According to r2SCAN+D4, ordered CaOBr0.75Cl0.25 (space group Cm, monoclinic) (remark: doubtful: it includes the strain energy of another functional's geometry) has a ΔE_mix vs. C2/m CaOCl and C2/m CaOBr of 0.463 meV/atom.